DFT results

F_ad on the (111) face of Rh, weakest-bound F at 5.3 atoms/nm² (3/cell), most stable site, others still adsorbed; rev-vdW-DF2; height of F above the clean surface's top atoms 1.59 Å; distance from F to the nearest Rh 2.25 Å; distance from F to the nearest other F of the layer 4.66 Å; Bader charge of F -0.60 e
transition state for diffusion of F into the Al-terminated θ-CuAl2(001) surface, most weakly bound F adatom at a coverage of 9.6 atoms/nm² (7 per cell), the rest remaining adsorbed, between its most stable surface site and its most stable subsurface site within 2.15 Å of the surface; rev-vdW-DF2 (remark: the layer reconstructs the surface, and other reconstructions may be lower; a whole plane shifted sideways, so it may depend on the slab's size; the saddle leads to a state with a displaced host atom); height of F above the clean surface's top atoms -0.92 Å; distance from F to the nearest Al 1.88 Å; distance from F to the nearest other F of the layer 2.38 Å; Bader charge of F -1.03 e